Calculated properties

Q: What does DFT-PBEsol give for Zn diffusion in bulk fcc Ir (remark: the same calculation in r2SCAN missed its lab check)?
A: The energy penalty for substitutional occupancy by Zn relative to its most stable state there is 0.00 eV and the energy of the Zn–vacancy complex on Ir sites above the most stable Zn configuration there is 1.88 eV.